Calculated properties

formula & space group & case & method & remark & result \\
\hline
the gas-phase reaction HfCpH3 → HfCpH2 + H & - & - & a collision-limit estimate on ωB97M-V//PBE0-D3(BJ) & not checked against measurements & log10 of an upper bound on the high-pressure rate constant in s⁻¹ (200 °C) -18.9; log10 of an upper bound on the high-pressure rate constant in s⁻¹ (300 °C) -12.4; log10 of an upper bound on the high-pressure rate constant in s⁻¹ (400 °C) -7.9 \\
gaseous RuCl3 & - & - & PBE0-D3(BJ) & - & energy of the sextet relative to the quartet 29.3 kJ/mol; energy of the doublet relative to the quartet 43.4 kJ/mol \\
β-Si3N4 & P63/m & Ag on Si's site, charge -3 & r2SCAN & - & Bader charge of Si (one atom 3.2 Å from the defect's centre) 3.08 e; Bader charge of N (one atom 3.2 Å from the defect's centre) -2.32 e; Bader charge of Si (one atom 3.3 Å from the defect's centre) 3.08 e; Bader charge of N (one atom 3.4 Å from the defect's centre) -2.32 e \\
hydroxylated rutile SnO$_{2}$(110) with 4.7 terminal OH and 4.7 μ-OH per nm² & - & reaction O-H* + In(NMe2)3 → O-In(NMe2)2* + HNMe2 (first ligand exchange), lateral cell area of 1.29 nm² & rev-vdW-DF2//r2SCAN+rVV10 & r2SCAN+rVV10 missed its lab check on barriers; no saddle was found; sensitive to the slab's thickness & overall barrier (largest rise from any state to a later one, desorption included) 1.21 eV \\
zero-bias MIM junction of FE Hf$_{0.5}$Zr$_{0.5}$O$_{2}$(001) (Pca2_1) with W(110) on both sides & - & 8 cation planes thick, ordered alloy, bcc W strained to fit the film, abrupt single-domain model, polarization counted from cubic fluorite, with 1/2 N added for each outermost cation at its top interface, polarized away from the top interface, at the interface that the polarization points toward & r2SCAN+rVV10 & not checked against measurements & areal density of contacts from the film's O to the electrode's W 8.8 per nm²; shortest length of contacts from the film's O to the electrode's W 2.02 Å; mean length of contacts from the film's O to the electrode's W 2.09 Å; areal density of contacts from the film's Zr to the electrode's W 15.1 per nm²; shortest length of contacts from the film's Zr to the electrode's W 2.82 Å; mean length of contacts from the film's Zr to the electrode's W 3.26 Å \\
the gas-phase reaction Al(CH3)BrCl → AlBrCl + CH3 & - & - & CCSD(T)//PBE0-D3(BJ) & not checked against measurements & reaction enthalpy at 298 K 345.4 kJ/mol \\
adsorbate-free Ru(0001) surface & - & ordered monolayer of the thiol C8H18S (R-SH → RS* + ½ H2, R = octyl), 4.54 × 10¹⁴ molecules/cm², 2 per cell & rev-vdW-DF2 & this kind of calculation missed its lab check; such changes were mostly too negative & change in work function on coating -1.64 eV \\
non-crystalline In-Zn oxide of metal composition In:Zn = 1:3 & - & Zn atom (bonded to 4 O at 1.89 to 2.08 Å), no defects, quench #3 & LAK on r2SCAN geometries & such values missed their lab check; a learned potential made the glass & quadrupole coupling C_Q of ⁶⁷Zn 21.2 MHz \\
amorphous In-Ga-Zn oxide (In:Ga:Zn = 2:2:1) & - & In atom (bonded to 6 O; 3.75 Å from the defect) at interstitial H (charge -1; as H on metal; nearest metals In at 1.7 Å, Ga at 2.5 Å, Ga at 2.6 Å, Zn at 3.2 Å and Ga at 3.3 Å) & HSE06 on r2SCAN geometries & such values missed their lab check, which had only other elements; a learned potential made the glass; usually not the lowest form at this charge; includes a lasting rearrangement of the glass & quadrupole coupling C_Q of ¹¹⁵In 198 MHz \\
Cl substituting for Al at the (101)[010] symmetric tilt grain boundary in θ-CuAl2 & - & 1.08 solute atoms per nm² & PBEsol & not checked against measurements; a lower structure of the clean boundary exists & segregation energy from the same sort of site in bulk CuAl2 (negative if bound) (most stable site) -1.05 eV \\
amorphous InGaZnO_x (In/Ga/Zn molar ratio 1/1/4) & - & O atom (bonded to 1 In, 1 Ga and 2 Zn; 3.05 Å from the defect) at interstitial H (charge -1; as H on metal; nearest metals Zn at 1.7 Å, Zn at 1.7 Å, In at 2.8 Å, Ga at 3.0 Å and Zn at 3.4 Å) & r2SCAN & not checked against measurements; a learned potential made the glass; usually not the lowest form at this charge; without the cell's charged background, about 0.2 eV higher per unit of positive charge; with the core hole its sign may differ & initial-state O 1s binding-energy shift (relative to its element's mean in the defect-free film) 0.42 eV; initial-state O 1s binding-energy shift (relative to the same atom without the defect) -0.06 eV \\
P at the coincidence interface of Ru(0001) with Ti-terminated TiN(111) & - & one solute atom per 1.01 nm², matched at 16:13 surface cells, rotated by 13.9°, TiN strained by 0.3% and 0.3% & r2SCAN & this method missed its lab check; an idealized interface, with no sites tried inside the TiN; the conductor would break within itself first & Rice-Wang change in the work of separation per solute atom (negative if embrittling) (solute on the TiN fracture surface) -1.17 eV; change in the work of separation per area (solute on the TiN fracture surface) -0.18 J/m² \\
amorphous InGaZn$_{4}$O$_{7}$ capped with amorphous HfO$_{2}$ & - & Hf atom (bonded to 5 O at 1.93 to 2.25 Å; 2.4 Å from the defect's centre; 0.5 Å into the amorphous HfO2 from the interface) at an O vacancy with added 2 H (charge +4; 1.2 Å into the amorphous InGaZn4O7 from the interface) in a stack & HSE06 & one small model of the interface; includes a wider rearrangement of the stack; the passivant doesn't stay bonded at the defect & intrinsic-atomic-orbital (IAO) charge of Hf (ground state) 1.53 e \\
amorphous InGaZnO_x (In/Ga/Zn molar ratio 1/2/1) & - & Ga atom (bonded to 4 O at 1.83 to 1.89 Å) (the higher in coupling of 2 such), no defects, quench #2 & LAK on r2SCAN geometries & such values missed their lab check; a learned potential made the glass & quadrupole coupling C_Q of ⁷¹Ga 19.2 MHz \\
In-O bond-breaking reaction in wet etching of In silicate (cluster model [In(OH)$_{3}$-OSi(OH)$_{3}$]⁻) by aqueous HCl & - & with 3 extra waters treated explicitly, 1 mol L⁻¹ preassembled etchant, metal first coordinates the incoming group & PBE0-D3(BJ)/SMD//B3LYP-D4 & this method missed its lab check; the metal has fewer neighbors than in many solids, so may react far more easily than its film; the metal may hold too few waters; ωB97M-V's barriers on metals are below measured ones; forms with a further bridge, which can be much lower, were left out & Gibbs energy barrier at 25 °C (largest rise from the reactants or any minimum reached first) 27.3 kJ/mol; log10 of the Eyring rate per bond in s⁻¹ (25 °C, 1 mol/L of preassociated etchant) 8.0 \\
gas-phase reaction CrCl2 → CrCl + Cl & - & - & a collision-limit estimate on r2SCAN-D4//PBE0-D3(BJ) & not checked against measurements & log10 of an upper bound on the high-pressure rate constant in s⁻¹ (200 °C) -25.3; log10 of an upper bound on the high-pressure rate constant in s⁻¹ (300 °C) -18.2; log10 of an upper bound on the high-pressure rate constant in s⁻¹ (400 °C) -13.1 \\